Computed values

LDA+U run on Mg2MnI6 (P-31m) finished: calculated electronic band gap = 2.86 eV
DFT (PBEsol) run on IrCuIn₄ (P4/mmm), neutral vacant Cu site, 24-atom cell finished: DOS within ~0.4 eV of EF = 0.454 states/eV per atom
r2SCAN meta-GGA run on CaInGe (P6₃/mmc), Ba substituting for Ca (next to 6 Ge), 1 in 12 finished: substitution energy = -0.28 eV
HSE06 hybrid DFT run on Rh6B2Sn3Bi2 (P-62m), Ag substituting for Rh, 1 in 12 (remark: doubtful: it includes the strain energy of another functional's geometry) finished: substitution energy = 2.24 eV
MS-B86bl run on antiferrodistortive SrTiO₃, Pt substituting for Ti, 1 in 8 (remark: doubtful: it includes the strain energy of another functional's geometry) finished: substitution energy = 8.28 eV
DFT-LDA run on SnTeS₄ (Pmn2₁), nanosheet, 1 layer finished: me* = 0.44 m₀
DFT-LDA run on SrMg₂PtIn(100) surface (I4mm), 8.7 Å film finished: DOS within ~0.2 eV of EF = 0.594 states/eV per atom
HSE06 hybrid DFT run on Si₅C (Cmc2₁), O substituting for C, 1 in 6 (remark: doubtful: it includes the strain energy of another functional's geometry) finished: substitution energy = -3.17 eV